1. H/Si(110) (H-capped everywhere but the reacting site), band of the scissor of SiH2 bonded to Cl and Si (one mode per cell) at the reacting site after the step SiH2Cl2(g) → SiH2Cl* + Cl* (at two bonded surface atoms (bare Si and bare Si)), in-plane cell area of 1.3 nm²: r2SCAN+rVV10 (remark: not checked against measurements; this method's intensities are noisy on Si and Ge, and weak ones by twofold or more; the product may have lower forms) infrared band strength per cell for out-of-plane polarisation 1.3 km/mol
2. α-cristobalite SiO2(101) with 4.9 single silanols per nm², band of the rock of CH3 bonded to Si (the highest in wavenumber of 4 such; one mode per cell) at the reacting site after the step O-H* + SiMe3Cl → O-SiMe2Cl* + CH4, 1.6 nm² cell: DFT (PBEsol) (remark: not checked against measurements; the product may have lower forms; rough, from few k-points) IIR per cell (in-plane, x + y) 41 km/mol